Simulation summary

Q: What does PBE give for ordered ZnS0.5Se0.5 [P3m1, no. 156] (P3m1-ordered, unlike-pair fraction 25%)?
A: The ρ is 4.591 g/cc, the average nearest-neighbor distance is 2.399 Å, the length of lattice vector a is 3.951 Å and the c-axis length is 25.88 Å.